Within HSE06, the (100) surface of Ba2Si3O8 (space group P21/c) (12.4 Å film) is found to have a nearest-neighbor distance averaged over all atoms of 1.754 Å, a film thickness (nucleus to nucleus) of 11.39 Å and a shortest interatomic distance d_min of 1.579 Å.

The (001) surface of HfTiGe (space group I4/mmm) (22.1 Å film) was studied in r2SCAN, where its nearest-neighbor distance averaged over all atoms equals 2.711 Å, its film thickness (nucleus to nucleus) equals 19.57 Å and its shortest interatomic distance d_min equals 2.673 Å.

a Fe5Si(101) slab (space group P4/mmm, tetragonal) (10.6 Å thick film) was studied in r2SCAN, where its nearest-neighbor distance averaged over all atoms equals 2.425 Å, its film thickness (nucleus to nucleus) equals 9.963 Å and its shortest interatomic distance d_min equals 2.375 Å.

The (100) surface of Rh3Sn (space group I4/mmm) (4.0 Å film) was studied in r2SCAN, where its nearest-neighbor distance averaged over all atoms equals 2.629 Å, its film thickness (nucleus to nucleus) equals 2.405 Å and its shortest interatomic distance d_min equals 2.591 Å.

Within r2SCAN, a Ru2CsAs2(101) slab (space group I4/mmm, tetragonal) (11.6 Å thick film) is found to have a nearest-neighbor distance averaged over all atoms of 2.648 Å, a film thickness (nucleus to nucleus) of 10.46 Å and a shortest interatomic distance d_min of 2.354 Å.

The (010) surface of Sr2Ni2As2N (space group C2/m) (4.0 Å film) was studied in r2SCAN, where its nearest-neighbor distance averaged over all atoms equals 2.086 Å, its film thickness (nucleus to nucleus) equals 2.245 Å and its shortest interatomic distance d_min equals 1.734 Å.

Within HSE06, a SnAg2S2Te(100) slab (space group Cmc21, orthorhombic) (12.3 Å thick film) is found to have a nearest-neighbor distance averaged over all atoms of 2.473 Å, a film thickness (nucleus to nucleus) of 10.35 Å and a shortest interatomic distance d_min of 2.372 Å.

The (010) surface of Cd2HgS3 (space group Cmc21) (10.8 Å film) was studied in HSE06, where its nearest-neighbor distance averaged over all atoms equals 2.490 Å, its film thickness (nucleus to nucleus) equals 8.899 Å and its shortest interatomic distance d_min equals 2.405 Å.